Simulation summary

| Compound | Space group | Method | Mean atoms-in-molecules (AIM) charge on Y [e] | Mean atoms-in-molecules (AIM) charge on Pt [e] | Mean atoms-in-molecules (AIM) charge on Se [e] |
|---|---|---|---|---|---|
| yttrium platinum selenide Y2PtSe | No. 63 | r2SCAN | 1.76 | -1.99 | -1.54 |